When valence-band holes in ordered Mg₀.₅Hg₀.₅S [R3m] is calculated with HSE06 + spin-orbit coupling, the Seebeck coefficient at 900 K (doping 1e+18 per cm³) is 713 μV/K, the Seebeck coefficient at 900 K (doping 1e+19 per cm³) is 514 μV/K, the Seebeck coefficient at 900 K (doping 1e+20 per cm³) is 317 μV/K and the Seebeck coefficient at 900 K (doping 1e+21 per cm³) is 132 μV/K.
When the lutetium 4d core state in Al₇Au₃Lu [R3̄c] (reference: lutetium, in space group 194) is calculated with r2SCAN meta-GGA, the binding energy shift is 0.79 eV, the initial state part of the shift is 0.43 eV and the screening part of the shift is 0.36 eV.
When holes in Cu3VTe3S [R3m] is calculated with HSE06 + spin-orbit coupling, the Seebeck coefficient at 900 K (doping 1e+18 per cm³) is 491 μV/K, the Seebeck coefficient at 900 K (doping 1e+19 per cm³) is 346 μV/K, the Seebeck coefficient at 900 K (doping 1e+20 per cm³) is 177 μV/K and the Seebeck coefficient at 900 K (doping 1e+21 per cm³) is 97 μV/K.
When the vanadium 2p3/2 core state in tetragonal scheelite bismuth vanadate [I4₁/a] is calculated with HSE06 hybrid DFT, the binding energy from the valence band top is 514.37 eV.
We ran r²SCAN+U and HSE06 on Cr5O12 [Pbcn] and found that its electronic permittivity is 4.71, its ionic permittivity is 3.74, its refractive index is 2.17, its birefringence is 0.027, its reflectance below the gap is 0.136 and its electronic polarisability is 26.7 Å³ per formula unit.
We ran r2SCAN meta-GGA on ordered In₀.₅Al₀.₅F₃ [R3̄] (at T = 600 K) and found that its frequency below which heat is carried (50%) is 53 cm-1 and its frequency below which heat is carried (90%) is 236 cm-1.
We ran r2SCAN meta-GGA on Heusler MnFe₂Si and found that its mean phonon frequency (Fe) is 245 cm-1, its mean phonon frequency (Mn) is 258 cm-1 and its mean phonon frequency (Si) is 325 cm-1.
We ran r²SCAN+rVV10 on Sr₆P₃N [R3̄] and found that its nearest neighbours (Sr–N) is 2.61 Å and its nearest neighbours (Sr–P) is 3.00 Å.
When Pd₂CuBaF₈ [P1̄] is calculated with r²SCAN and HSE06, the electronic permittivity is 2.69, the ionic permittivity is 3.75, the refractive index is 1.64, the birefringence is 0.133, the reflectance below the gap is 0.059 and the electronic polarisability is 15.3 Å³ per formula unit.
We ran r²SCAN + spin-orbit coupling on valence-band holes in tetragonal ScKRb₂F₆ (remark: The holes are so heavy that they may hop rather than move in bands, which the calculation assumes) and found that its Seebeck coefficient at 600 K (doping 1e+18 per cm³) is 911 μV/K, its Seebeck coefficient at 600 K (doping 1e+19 per cm³) is 713 μV/K, its Seebeck coefficient at 600 K (doping 1e+20 per cm³) is 514 μV/K and its Seebeck coefficient at 600 K (doping 1e+21 per cm³) is 317 μV/K.
When Li₃GdB₂O₆ [P2₁/c] is calculated with r2SCAN meta-GGA (remark: without LO-TO splitting), the highest zone-center phonon is 1380 cm-1.
We ran r²SCAN+rVV10 on CuGaTeSe [Cc] and found that its energy above hull is 14 meV/atom, its cohesive energy is 3.52 eV/atom, its density is 5.85 g/cm³ and its formation energy with spin-orbit coupling is -0.422 eV/atom.